Simulation summary

At the hybrid DFT (HSE06) level, NaSe (R3m) shows an a of 4.639 Å, a cell length c of 16.72 Å, a crystallographic density Dx of 3.260 g/cm³ and an average nearest-neighbour interatomic distance of 2.695 Å. In experiments on NaSe (Li2O2 type, P63/mmc), the density is 3.35 g/cm³.
At the DFT (r2SCAN) level, CaLaInSn (F-43m) shows an a of 7.810 Å, a crystallographic density Dx of 5.752 g/cm³ and an average nearest-neighbour interatomic distance of 3.382 Å.
According to DFT (r2SCAN), KSr2O6I (R-3) has an a of 6.148 Å, a cell length c of 14.14 Å, a crystallographic density Dx of 4.705 g/cm³ and an average nearest-neighbour interatomic distance of 2.075 Å.
According to DFT (r2SCAN), Ta3Sn (Pm-3n) (-1% uniaxial strain along [111]) has an a of 5.295 Å, a crystallographic density Dx of 14.80 g/cm³, an average nearest-neighbour interatomic distance of 2.725 Å, a shortest Sn–neighbor distance in the first coordination shell of 2.954 Å and a maximum distance from Sn to its first-shell neighbors of 2.967 Å. As measured, unstrained Ta3Sn (beta-W type, Pm-3n) has a = 5.278 Å (polycrystal, X-ray diffraction).
According to DFT (r2SCAN), Ga7P2As3Sb2 (R3m) has an a of 4.059 Å, a cell length c of 69.74 Å, a crystallographic density Dx of 5.097 g/cm³ and an average nearest-neighbour interatomic distance of 2.442 Å.
At the DFT (r2SCAN) level, LaYSbTe (R3m) shows an a of 4.491 Å, a cell length c of 22.10 Å, a crystallographic density Dx of 6.157 g/cm³ and an average nearest-neighbour interatomic distance of 3.128 Å.
At the DFT-PBEsol level, NaK2I3 (C2/m) shows an a of 8.300 Å, a length of lattice vector b of 4.793 Å, a cell length c of 11.88 Å, a crystallographic density Dx of 3.387 g/cm³, an average nearest-neighbour interatomic distance of 3.368 Å and a Na–neighbour distance averaged over the 6 closest atoms of 3.265 Å.
At the DFT-PBEsol level, Ba2RuRhGe2 (P-4m2) shows an a of 4.291 Å, a cell length c of 8.304 Å, a crystallographic density Dx of 6.775 g/cm³, an average nearest-neighbour interatomic distance of 2.749 Å, a shortest Ru–neighbor distance in the first coordination shell of 2.466 Å and a maximum distance from Ru to its first-shell neighbors of 2.466 Å.